* bare Mo(110), N atom (bonded to H, N and C, and to Mo of the surface) of intact adsorbed 1,2,4-triazole, coverage 0.89 per nm²: r²SCAN+rVV10 d_N-H 1.02 Å, nitrogen–nitrogen bond length 1.46 Å, d_N-C 1.49 Å, bond length between adsorbate N and surface Mo 2.18 Å, vertical position with respect to the top non-H surface atom prior to adsorption 2.1 Å
* NH₂- and NH-covered beta-phase Si₃N₄(0001) (6.0 and 6.0 per nm², respectively), surface N atom (bonded to 2 H and Si, and to Al of the adsorbate; donating an H bond to N; level with the adsorbate-free surface's top heavy atom; one of 2 alike) beside the adsorbed product of the step N-H* + AlMe3 → N-AlMe2* + CH4, adsorbed at an areal density of 0.67/nm²: r²SCAN+rVV10 (remark: the product may have lower forms) d_N-H 1.02 Å, d_N-Si 1.77 Å, N–Al(ads) bond length 2.30 Å, donated H-bond length (H···N) 2.23 Å
* aminated m-HfO₂(001) with 3.8 bridging NH₂/nm² and 3.8 bridging OH/nm², surface N atom (bonded to 2 H and Hf, and to C of the adsorbate; 1.2 Å above the adsorbate-free surface's top heavy atom) beside intact adsorbed acetic acid, adsorbed at an areal density of 0.95/nm²: r²SCAN+rVV10 (remark: the surface is metastable, as it has a lower form; at best metastable, as a reacted form is lower; a bond of the surface opens) d_N-H 1.01 Å, d_N-Hf 2.48 Å, N–C(ads) bond length 1.49 Å
* amorphous Al2O3 with 7.2 OH per nm², N atom (bonded to 2 H and C, and to Al of the surface) of intact adsorbed MeNH2, coverage 0.90 per nm²: r²SCAN+rVV10 (remark: one small patch, and a learned potential made the glass; the surface is metastable, as it has a lower form) d_N-H 1.02 Å, d_N-C 1.48 Å, bond length between adsorbate N and surface Al 2.03 Å, vertical position with respect to the top non-H surface atom prior to adsorption 0.0 Å
* Ru(0001)-(2×2) with 0.25 ML of O in hcp sites, N atom (bonded to H and 2 C, and to Ru of the surface) of intact adsorbed HNMe2, adsorbed at an areal density of 0.99/nm²: r²SCAN+rVV10 d_N-H 1.02 Å, d_N-C 1.48 Å, bond length between adsorbate N and surface Ru 2.29 Å, vertical position with respect to the top non-H surface atom prior to adsorption 1.1 Å
* (101)-oriented α-cristobalite SiO₂ with a single-silanol surface concentration of 4.9 × 10¹⁴ cm⁻², N atom (in C16H41N4Nb; bonded to H, 2 C and Nb; donating an H bond to O; N-C 1.48 to 1.50 Å, N-Nb 2.29 Å) of reacted Nb(NtBu)(NEt2)3 (turned into C16H41N4Nb (with H2 from the slab, on O)), adsorbed at an areal density of 0.61/nm²: r²SCAN+rVV10 (remark: other products may be lower) d_N-H 1.06 Å, donated H-bond length (H···O) 1.66 Å, vertical position with respect to the top non-H surface atom prior to adsorption 1.9 Å